Compound; System; Method; Remark; net growth per cycle (GPC) of W at 100 °C [atoms/nm²]; net growth per cycle (GPC) of W at 200 °C [atoms/nm²]; net growth per cycle (GPC) of W at 300 °C [atoms/nm²]; net growth per cycle (GPC) of W at 400 °C [atoms/nm²]
WO2Cl2/SiH4 thermal ALD process for W on W(110); doses: 10 Pa for 2 s then 100 Pa for 10 s, with 5 s purges; a mean-field microkinetic model on r2SCAN+rVV10//rev-vdW-DF2 (worse than guessing on published processes); "this model missed its lab check; some by-products' volatility is assumed; saturation is unsure, as dense layers rebuild the surface; no growth of W, with solid SiO2 favoured; that may be false, as this functional puts deposition too far uphill"; 0.00; 0.00; 0.00; 0.00